With r²SCAN, we obtain for Y<sub>2</sub>CuPtGa<sub>4</sub>Al<sub>8</sub> (space group I4/mmm, #139) an average volume per atom of 18 Å³/atom.
Calculations on YIrSi<sub>3</sub> (space group I4mm, #107) with GGA-PBEsol yield an E<sub>f</sub> of -0.9 eV atom⁻¹.
With GGA-PBEsol, we obtain for pyrochlore Y<sub>2</sub>Ru<sub>2</sub>O<sub>7</sub> (-0.5% strain applied along the [001] axis) (remark: doubtful) an average volume per atom of 12 Å³/atom.
Calculations on Sc<sub>2</sub>Mn<sub>2</sub>Ga<sub>2</sub>C (space group C2/m, #12) (10 GPa) with GGA-PBEsol yield an average volume per atom of 13 Å³/atom.